compound & symmetry & system & functional & volume [Å³/atom] \\
\hline
GaAlB2N4 & Amm2 & -1.6% biaxial strain in the (001) plane & DFT-PBEsol & 8.0 \\
CaHfNa$_{2}$Te$_{4}$ & P2/m & -1.6% biaxial strain in the (001) plane & DFT-PBEsol & 29.1 \\
Cs$_{5}$AuCl$_{4}$ & I4/mmm & - & DFT-r2SCAN & 43.9 \\
Al$_{4}$AsSb$_{3}$ & Pmm2 & - & DFT-PBEsol & 27.5 \\
Ti$_{3}$Ta$_{2}$NbC$_{6}$ & P$\bar{3}$m1 & - & DFT-r2SCAN & 10.7 \\
MgHg$_{4}$S$_{4}$Se & R3m & -1.6% biaxial strain in the (0001) plane & HISS & 25.1 \\
BaPdO3 & C2/m & - & DFT (LDA) & 14.3 \\
Cu$_{7}$P & Fm$\bar{3}$m & - & PET-MAD-S 1.6 (machine-learned potential) & 11.6 \\
TiV$_{2}$Au & F$\bar{4}$3m & - & DFT-PBEsol & 14.6 \\
MgCdTe2 & Pmc21 & - & DFT (LDA) & 33.4 \\
Rh$_{5}$Ni & P4/mmm & -1% uniaxial strain along [001] & DFT-HSE06 & 13.0 \\
Au$_{3}$BiSe$_{4}$ & C2/m & - & OFR2 & 22.8 \\